DFT results

Compound & Symmetry & System & Theory & Remark & Mean electron mass [electron masses] \\
\hline
PtS & P42/mmc & -1.5% biaxial strain in the (001) plane & DFT-PBEsol & doubtful & 1.14 \\
carbon dioxide & Pbcn & (100) biaxial strain, ε = -2.25% & r²SCAN+D3(BJ) & - & 0.71 \\
ScBiO₄ & Cmmm & - & DFT (LDA) & - & 0.22 \\
silver hexachlororhenate & Fm3̄m & - & SCAN & - & 0.38 \\